First-principles data

When C<sub>6</sub>H<sub>6</sub>/Ti<sub>5</sub>Si<sub>3</sub>(0001) with mixed Si/Ti termination is calculated with RPBE//rev-vdW-DF2 (remark: the same calculation in rev-vdW-DF2 missed its lab check on binding energies; the program warned about an electronic state), the harmonic Gibbs free energy of adsorption at 10 Pa and 200 °C is 0.84 eV, the harmonic Gibbs free energy of adsorption at 10 Pa and 300 °C is 1.10 eV and the harmonic Gibbs free energy of adsorption at 10 Pa and 400 °C is 1.35 eV.

When Zr(CH3)2Cp2 adsorbed on Al-terminated D023-ZrAl3(110) is calculated with optB88-vdW//rev-vdW-DF2 (remark: the same calculation in rev-vdW-DF2 missed its lab check on binding energies), the harmonic Gibbs free energy of adsorption at 10 Pa and 200 °C is 0.60 eV, the harmonic Gibbs free energy of adsorption at 10 Pa and 300 °C is 0.89 eV and the harmonic Gibbs free energy of adsorption at 10 Pa and 400 °C is 1.17 eV.

When CH<sub>3</sub>CHCHC(CH<sub>3</sub>)O adsorbate on Ni<sub>2</sub>Al<sub>3</sub>(10-11), Al-terminated is calculated with RPBE//rev-vdW-DF2 (remark: the same calculation in rev-vdW-DF2 missed its lab check on binding energies), the harmonic Gibbs free energy of adsorption at 10 Pa and 200 °C is -0.54 eV, the harmonic Gibbs free energy of adsorption at 10 Pa and 300 °C is -0.23 eV and the harmonic Gibbs free energy of adsorption at 10 Pa and 400 °C is 0.06 eV.

When CH<sub>3</sub>CH(CH<sub>3</sub>)NH<sub>2</sub>* on Al/Cu-terminated η2-CuAl(001), Miller indices in the b < c < a setting is calculated with r²SCAN+rVV10//rev-vdW-DF2 (remark: the same calculation in rev-vdW-DF2 missed its lab check on binding energies), the harmonic Gibbs free energy of adsorption at 10 Pa and 200 °C is -0.24 eV, the harmonic Gibbs free energy of adsorption at 10 Pa and 300 °C is 0.01 eV and the harmonic Gibbs free energy of adsorption at 10 Pa and 400 °C is 0.26 eV.

When Ni(CH2CHCH2)Cp adsorbed on Al-terminated NiAl(100) is calculated with optB88-vdW//rev-vdW-DF2 (remark: the same calculation in rev-vdW-DF2 missed its lab check on binding energies), the harmonic Gibbs free energy of adsorption at 10 Pa and 200 °C is -2.46 eV, the harmonic Gibbs free energy of adsorption at 10 Pa and 300 °C is -2.16 eV and the harmonic Gibbs free energy of adsorption at 10 Pa and 400 °C is -1.87 eV.